[HSE06] MgO, Cl_i (remark: the guest may have taken a host atom's site; this charge state isn't settled): Cl–Mg nearest-neighbour bond length for charge +2 = 2.32 angstrom